DFT results

Task: estimate the HSE06+D3(BJ) result for Mo on Al's site near the interface of amorphous Al2O3 on monolayer MoS2 (2.3 Å into the amorphous Al2O3 from interface 1, at a site bonded to 4 O) (remark: one site in one model; includes a wider rearrangement of the stack; not converged with the cell's size; this method missed its lab check).
Answer: trap level Et(+3/+2) measured from EV of the MoS₂ monolayer 0.52 eV, EC − ε(+3/+2) for monolayer MoS₂ 1.60 eV, thermodynamic charge-state transition energy (+3/+2) measured from the valence band top of amorphous Al₂O₃ 1.16 eV, energy from the +3/+2 transition level up to the amorphous Al₂O₃ CBM 4.27 eV, trap level Et(+2/+1) measured from EV of the MoS₂ monolayer 1.00 eV and EC − ε(+2/+1) for monolayer MoS₂ 1.12 eV

Q: What does HISS give for an O vacancy near the interface of amorphous SiO2 on monolayer MoS2 (7.3 Å into the amorphous SiO2 from interface 2, at a site bonded to 2 Si) (remark: one site in one model; not converged with the cell's size; the same calculation in HSE06 missed its lab check)?
A: The trap level Et(+2/0) measured from EV of the MoS₂ monolayer is 0.24 eV.